compound & symmetry & case & method & remark & result \\
\hline
Y₂Mn₂O₇ & Fd3̄m, cubic & - & DFT (PBEsol) & - & bulk elastic modulus 210 GPa \\
ordered Ga₀.₅Al₀.₅As & P4̄m2, tetragonal & constrained to the GaAlP₂ lattice & rSCAN & - & theoretical E_g^dir 1.701 eV \\
ZnSn3O4 & I4mm & +1% uniaxial strain along [001] & HSEsol & - & theoretical E_gap 1.90 eV \\
ordered Sn₀.₅Si₀.₅O₂ & Cmmm, orthorhombic & +3% [010]/[100] shear strain & DFT (PBEsol) & - & avg. NN distance r_NN 1.840 angstrom; shortest Sn nearest-neighbour distance 2.020 angstrom; largest Sn–ligand distance in the first coordination shell 2.080 angstrom \\
LaYAl₂O₆ & I4̄2m, tetragonal & - & optB86b-vdW & - & average electron effective mass 0.66 m₀ \\
ordered Zn₀.₂₅Hg₀.₇₅Te & Cm, monoclinic & - & MACE-MPA-0 (machine-learned potential) & without LO-TO splitting & top zone-centre optical mode 142 1/cm \\
H & Cmmm, orthorhombic & - & r2SCAN+D3(BJ) & doubtful & average electron effective mass 0.78 m₀ \\
Ga₄NPAs₂ & Amm2, orthorhombic & ordering with Imm2 symmetry, 50% of pairs unlike & GFN1-xTB (tight binding) & - & average volume per atom 20.7 Å³ per atom \\
ordered Mg₀.₂₅Zn₀.₇₅O & Cc, monoclinic & under biaxial strain of -1% in the (001) plane & r2SCAN meta-GGA & - & hole effective mass m_h* harmonically averaged over directions 0.816 m₀; energy difference ΔE with respect to the unstrained lattice 1.418 meV/atom; half-trace of the in-plane stress tensor (compression negative) -1.850 GPa \\
MgSnO3 & P4mm & - & DFT-LDA & doubtful & hole effective mass m_h* harmonically averaged over directions 2.517 m₀ \\
ZrNbSi₂ & Pmmm, orthorhombic & at a pressure of 2.5 GPa & LDA (VWN) & - & density of states within about 0.2 eV of the Fermi energy 0.568 states/eV per atom \\
Cu₃Au₃Sn₂ & P6̄m2, hexagonal & +1.6% (101̄0) biaxial strain, out-of-plane dimension fixed & DFT (PBEsol) & - & theoretical E_gap 0.00 eV \\
TiRuIrAl & P4mm, tetragonal & - & DFT (PBEsol) & doubtful & shear modulus (VRH average) 126.0 GPa; VRH-averaged elastic modulus E 321.5 GPa; elastic modulus C11 390.8 GPa; elastic modulus C12 167.8 GPa; elastic modulus C13 150.1 GPa; elastic modulus C33 438.7 GPa \\
Ca₃Fe₂AlSi₃ & P6₃/mmc, hexagonal & - & DFT (PBE) & - & lattice parameter a 4.081 angstrom; lattice constant c 25.91 angstrom \\
IrCuAl₂ & P4/mmm, tetragonal & - & DFT (PBEsol) & - & density of states within about 0.2 eV of the Fermi energy 0.286 states/eV per atom \\
YRu₃Si₂ & P6/mmm, hexagonal & under biaxial strain of -3% in the (101̄0) plane & PET-MAD-S 1.6 (machine-learned potential) & - & average volume per atom 15.4 Å³ per atom \\
CdI2-type HfSe₂ & - & under biaxial strain of +1.5% in the (0001) plane & DFT-LDA & - & energy difference ΔE with respect to the unstrained lattice 4.038 meV/atom; half-trace of the in-plane stress tensor (compression negative) 2.127 GPa \\
TaFe2 & Fd-3m & - & DFT-LDA & - & net magnetic moment μ 0.40 Bohr magnetons per atom \\
Cd₂ZnSeTe₂ & Imm2, orthorhombic & under biaxial strain of +3% in the (100) plane & DFT-LDA & - & average volume per atom 30.4 Å³ per atom \\
HfZr3Cr2N6 & P-3m1 & - & DFT (PBEsol) & - & average volume per atom 11.0 Å³ per atom \\
LaYO3 & P3m1 & - & DFT (PBE) & - & average volume per atom 15.2 Å³ per atom \\
α-TiPd & - & under uniaxial strain of +4.5% in the [010] direction, other dimensions fixed & r2SCAN meta-GGA & - & lowest zone-center optical phonon frequency (negative if imaginary) 74.08 1/cm \\
MgZn₃B & P6/mmm, hexagonal & at a pressure of 6 GPa & DFT (PBEsol) & - & density of states within about 0.2 eV of the Fermi energy 0.309 states/eV per atom \\
Ca3NAs & Pm-3m & - & DFT (PBEsol) & - & elastic modulus C44 50.08 GPa; Voigt-Reuss-Hill Poisson ratio ν_VRH 0.170; polycrystalline longitudinal elastic wave velocity v_l 6.481 km/s; polycrystalline shear wave velocity 4.089 km/s; Debye characteristic temperature from elastic data 486.3 K \\